Calculated properties

Task: estimate the HSE06 result for interstitial H next to a substitutional Y impurity at the Hf site in ordered Hf₀.₅Zr₀.₅O₂ (Pc) (ordered alloy, lowest-energy configuration for each charge state) (remark: not checked against measurements).
Answer: ΔV_rel (q = -2, EF = EV) 9.4 Å³, defect relaxation volume in charge state -2 at EF = E_CBM 5.9 Å³, change in formation energy per unit tensile biaxial strain in the (001) plane for charge state -2 with the Fermi level at the valence band maximum -89 meV/% and formation energy change per unit tensile strain under [100] uniaxial stress, q = -2, EF at the valence band maximum 24 meV/%

Q: What does DD-r2SCAN give for Mg on Sc's site next to Zr on Sc's site in cubic Sc2O3 (Ia-3) (in its lowest form at each charge) (remark: not checked against measurements)?
A: The relaxation volume of the defect with charge 0 is -0.1 Å³, the biaxial strain coefficient of the defect formation energy ((001) plane, tensile positive), lowest value over all orientations, charge state 0 is 1 meV/%, the (dE_f/dε_∥)_max over orientations, (001) biaxial strain, tension positive, q = 0 is 3 meV/%, the rate of change of the formation energy with uniaxial-stress tensile strain along [110], q = 0, lowest value over orientations is -6 meV/% and the strain derivative of the defect formation energy for uniaxial stress along [110] (tensile strain positive), charge state 0, maximum over defect orientations is 6 meV/%.

Q: What does DD-r2SCAN give for interstitial H next to a substitutional Be impurity at the Ga site in CuAu-type In₀.₅Ga₀.₅As (ordered alloy, lowest-energy configuration for each charge state) (remark: not checked against measurements)?
A: The relaxation volume of the defect with charge 0 is 0.0 Å³, the slope of the defect formation energy versus biaxial strain in the (001) plane (tensile positive) for charge state 0 is -14 meV/%, the formation energy change per unit tensile strain under uniaxial stress along [100] (tetragonal axes), lowest value over orientations, q = 0 is -30 meV/% and the maximum strain derivative of the defect formation energy over orientations, uniaxial tension along [100] of the tetragonal cell, charge state 0 is 16 meV/%.

Task: estimate the DD-r2SCAN result for a native C interstitial next to a substitutional B impurity at the Si site in 4H-silicon carbide (ground-state configuration in each charge state) (remark: not checked against measurements).
Answer: relaxation volume of the defect with charge 0 2.9 Å³, slope of the defect formation energy versus biaxial strain in the (001) plane (tensile positive) for charge state 0 -89 meV/%, rate of change of the formation energy with uniaxial-stress tensile strain along [100], q = 0, lowest value over orientations -100 meV/% and strain derivative of the defect formation energy for uniaxial stress along [100] (tensile strain positive), charge state 0, maximum over defect orientations 94 meV/%

Q: What does HSE06 give for a Hf-site vacancy next to a substitutional Nb impurity at the Hf site in baddeleyite-type hafnium oxide (ground-state configuration in each charge state) (remark: not checked against measurements)?
A: The ΔV_rel (q = -3, EF = EV) is 4.1 Å³, the defect relaxation volume in charge state -3 at EF = E_CBM is 3.9 Å³, the change in formation energy per unit tensile biaxial strain in the (001) plane for charge state -3 with the Fermi level at the valence band maximum is -180 meV/% and the formation energy change per unit tensile strain under [100] uniaxial stress, q = -3, EF at the valence band maximum is -149 meV/%.

Q: What does HSEsol give for a Be-site vacancy next to a Be-site vacancy in wurtzite beryllium oxide (ground-state configuration in each charge state) (remark: the spin is unsure; not checked against measurements)?
A: The ΔV_rel (q = -1, EF = EV) is 4.5 Å³, the defect relaxation volume in charge state -1 at EF = E_CBM is -3.4 Å³, the change in formation energy per unit tensile biaxial strain in the (001) plane for charge state -1 with the Fermi level at the valence band maximum is -175 meV/%, the strain derivative of the defect formation energy for uniaxial stress along [100] (tensile strain positive), charge state -1, EF at the VBM, minimum over defect orientations is -70 meV/% and the max. dE_f/dε over orientations (uniaxial stress ∥ [100], tensile ε > 0, q = -1, EF = E_VBM) is -59 meV/%.

Task: estimate the HSE06 result for a substitutional Y impurity at the Hf site next to a substitutional Y impurity at the Hf site in zircon-type hafnium silicate (ground-state configuration in each charge state) (remark: not checked against measurements).
Answer: ΔV_rel (q = -1, EF = EV) 18.5 Å³ and defect relaxation volume in charge state -1 at EF = E_CBM 14.5 Å³

Q: What does r2SCAN give for an In-site vacancy next to a substitutional Sc impurity at the In site in indium phosphide (InP) (at the energy minimum of the migration path) (remark: a rival form or path lies close; this method missed its lab check)?
A: The ΔV_rel (q = -3, EF = EV) is -18.3 Å³ and the defect relaxation volume in charge state -3 at EF = E_CBM is -59.3 Å³.

Q: What does DD-r2SCAN give for a substitutional S impurity at the N site next to a substitutional C impurity at the N site in aluminum nitride (AlN) (ground-state configuration in each charge state) (remark: not checked against measurements)?
A: The ΔV_rel (q = +1, EF = EV) is 15.5 Å³, the defect relaxation volume in charge state +1 at EF = E_CBM is 22.5 Å³, the change in formation energy per unit tensile biaxial strain in the (001) plane for charge state +1 with the Fermi level at the valence band maximum is -277 meV/%, the strain derivative of the defect formation energy for uniaxial stress along [100] (tensile strain positive), charge state +1, EF at the VBM, minimum over defect orientations is -106 meV/% and the max. dE_f/dε over orientations (uniaxial stress ∥ [100], tensile ε > 0, q = +1, EF = E_VBM) is -95 meV/%.

Q: What does r2SCAN give for He interstitial migration in cobalt monosilicide (CoSi) (P2₁3) (highest-energy TS for 3D migration, He coordination: 1 Co + 1 Si) (remark: rough, from a coarse k-mesh)?
A: The relaxation volume is 10.2 Å³.

Q: What does HSE06 give for interstitial Ag in rhombohedral lanthanum aluminate (at the energy minimum of the migration path) (remark: rough, as the host's stress is far from linear; depends on the cell's size; not checked against measurements)?
A: The ΔV_rel (q = +2, EF = EV) is 23.8 Å³ and the defect relaxation volume in charge state +2 at EF = E_CBM is 20.9 Å³.

Q: What does HSE06 give for Hf on In's site next to N on O's site in bixbyite In2O3 (Ia-3) (in its lowest form at each charge) (remark: the pair may not be bound; not checked against measurements)?
A: The ΔV_rel (q = +1, EF = EV) is 1.5 Å³ and the defect relaxation volume in charge state +1 at EF = E_CBM is 7.5 Å³.

Task: estimate the DD-r2SCAN result for a substitutional Na impurity at the Mg site next to a substitutional Li impurity at the Mg site in magnesium oxide (MgO) (ground-state configuration in each charge state) (remark: not checked against measurements).
Answer: relaxation volume of the defect with charge 0 6.5 Å³

Task: estimate the HSE06 result for F on O's site next to La on Zr's site in ZrSiO4 (I41/amd) (in its lowest form at each charge) (remark: not checked against measurements).
Answer: ΔV_rel (q = +1, EF = EV) 18.2 Å³ and defect relaxation volume in charge state +1 at EF = E_CBM 22.6 Å³

Task: estimate the r2SCAN result for a substitutional Pd impurity at the Ga site in gallium arsenide (GaAs) (ground-state configuration in each charge state) (remark: the spin is unsure).
Answer: ΔV_rel (q = -1, EF = EV) 0.3 Å³, defect relaxation volume in charge state -1 at EF = E_CBM -17.4 Å³, minimum dE_f/dε over defect orientations for biaxial tensile strain in the (001) plane, q = -1, EF at the VBM -38 meV/%, upper bound over defect orientations of the formation energy change per unit tensile biaxial strain in the (001) plane, charge -1, Fermi level at VBM 17 meV/%, strain derivative of the defect formation energy for uniaxial stress along [110] (tensile strain positive), charge state -1, EF at the VBM, minimum over defect orientations -58 meV/% and max. dE_f/dε over orientations (uniaxial stress ∥ [110], tensile ε > 0, q = -1, EF = E_VBM) 21 meV/%

Task: estimate the PBEsol result for interstitial Pt in C-type yttrium oxide (at the energy minimum of the migration path) (remark: not checked against measurements).
Answer: relaxation volume of the defect with charge 0 20.7 Å³

Q: What does DD-r2SCAN give for a substitutional Zr impurity at the Al site next to a substitutional Zr impurity at the Al site in corundum (alumina) (ground-state configuration in each charge state) (remark: not checked against measurements)?
A: The ΔV_rel (q = -1, EF = EV) is 26.5 Å³ and the defect relaxation volume in charge state -1 at EF = E_CBM is 18.5 Å³.

Q: What does r2SCAN give for a substitutional Au impurity at the Zn site in zinc selenide (ZnSe) (ground-state configuration in each charge state) (remark: not checked against measurements)?
A: The ΔV_rel (q = -1, EF = EV) is 5.6 Å³, the defect relaxation volume in charge state -1 at EF = E_CBM is -4.9 Å³, the change in formation energy per unit tensile biaxial strain in the (001) plane for charge state -1 with the Fermi level at the valence band maximum is -19 meV/% and the formation energy change per unit tensile strain under [110] uniaxial stress, q = -1, EF at the valence band maximum is -10 meV/%.

Task: estimate the r2SCAN result for N interstitial migration in tantalum (Ta) (Im3̄m) (at the highest-energy saddle point for 3D diffusion, N coordinated by 4 Ta) (remark: rough, from a coarse k-mesh).
Answer: relaxation volume 9.3 Å³

Q: What does DD-r2SCAN give for a substitutional Be dopant next to a substitutional B dopant in carbon (C) (Fd3̄m) (ground-state configuration in each charge state) (remark: the pair may not be bound)?
A: The ΔV_rel (q = -2, EF = EV) is 5.9 Å³, the defect relaxation volume in charge state -2 at EF = E_CBM is 4.2 Å³, the change in formation energy per unit tensile biaxial strain in the (001) plane for charge state -2 with the Fermi level at the valence band maximum is -308 meV/%, the strain derivative of the defect formation energy for uniaxial stress along [110] (tensile strain positive), charge state -2, EF at the VBM, minimum over defect orientations is -187 meV/% and the max. dE_f/dε over orientations (uniaxial stress ∥ [110], tensile ε > 0, q = -2, EF = E_VBM) is -118 meV/%.

Q: What does PBEsol give for interstitial S in sinoite (disilicon dinitride oxide) (at the energy minimum of the migration path) (remark: a rival form or path lies close; not checked against measurements)?
A: The relaxation volume of the defect with charge 0 is 5.2 Å³.

Q: What does DD-r2SCAN give for a substitutional Sn impurity at the Si site next to a substitutional B impurity at the Si site in alpha-quartz silica (ground-state configuration in each charge state) (remark: not checked against measurements)?
A: The ΔV_rel (q = -1, EF = EV) is -1.2 Å³, the defect relaxation volume in charge state -1 at EF = E_CBM is -21.9 Å³, the change in formation energy per unit tensile biaxial strain in the (001) plane for charge state -1 with the Fermi level at the valence band maximum is -10 meV/%, the strain derivative of the defect formation energy for uniaxial stress along [100] (tensile strain positive), charge state -1, EF at the VBM, minimum over defect orientations is -34 meV/% and the max. dE_f/dε over orientations (uniaxial stress ∥ [100], tensile ε > 0, q = -1, EF = E_VBM) is 42 meV/%.

Task: estimate the DD-r2SCAN result for a substitutional Sn impurity at the Ga site next to a substitutional O impurity at the N site in gallium nitride (GaN) (ground-state configuration in each charge state) (remark: the pair may not be bound; not checked against measurements).
Answer: ΔV_rel (q = +2, EF = EV) 8.0 Å³, defect relaxation volume in charge state +2 at EF = E_CBM 20.1 Å³, change in formation energy per unit tensile biaxial strain in the (001) plane for charge state +2 with the Fermi level at the valence band maximum -227 meV/%, strain derivative of the defect formation energy for uniaxial stress along [100] (tensile strain positive), charge state +2, EF at the VBM, minimum over defect orientations -80 meV/% and max. dE_f/dε over orientations (uniaxial stress ∥ [100], tensile ε > 0, q = +2, EF = E_VBM) -75 meV/%

Q: What does r2SCAN give for boron trapped by the nitrogen vacancy in Ta₄N₅ (I4/m) (most stable of the nonequivalent N vacancy sites, B neighboring 5 Ta) (remark: rough, from a coarse k-mesh)?
A: The relaxation volume is 4.6 Å³.